We ran HSE06 on r2SCAN geometries on an O atom (bonded to 1 Ga and 2 Zn at 1.81 to 1.91 Å) in amorphous gallium zinc oxide with an atomic Ga:Zn ratio of 1:1 (defect-free quenched configuration #7) (remark: such values missed their lab check; a learned potential made the glass) and found that its oxygen-17 quadrupolar coupling C_Q is 4.98 MHz.
We ran DFT-HSE06 on the point defect Sb_Ga in monoclinic gallium oxide (charge +1, spin 1/2, on the Ga site with 6 O at a mean 2.00 Å, about Cs symmetry, nucleus: O with 3 Ga at 1.89 to 2.12 Å and 1 Sb at 2.17 Å, 2.17 Å from the atom with the most spin, mean of 2 alike) (remark: this charge is never the stable one) and found that its isotropic hyperfine interaction with the oxygen-17 nucleus is -98.5 MHz, its ¹⁷O dipolar hyperfine coupling T (A∥ = a_iso + 2T) is -14.1 MHz, its ¹⁷O NQCC is -2.17 MHz, its η_EFG is 0.54, its net unpaired spin inside the atomic Voronoi polyhedron is 0.090 electrons and its net s-electron spin within the atom's projector augmented-wave sphere is 0.011 electrons.